DFT results

Formula	Symmetry	System	Method	Result
ferroelectric strontium bismuth tantalate	-	carbon atom occupying an oxygen lattice site (C_O), 8b site, CN = 1 (Ta), d_avg = 1.89 Å	hybrid DFT (HSE06)	minimum C–O interatomic distance in charge state +6 1.27 angstrom; C off-site displacement, q = +6 1.28 angstrom; minimum C–Ta interatomic distance in charge state -2 1.95 angstrom; C off-site displacement, q = -2 0.22 angstrom
rhombohedral YOF	R-3m	C on Y's site	DD-RSH-CAM	minimum C–O interatomic distance in charge state -4 1.33 angstrom; C off-site displacement, q = -4 2.03 angstrom; minimum C–O interatomic distance in charge state -5 1.61 angstrom; C off-site displacement, q = -5 2.27 angstrom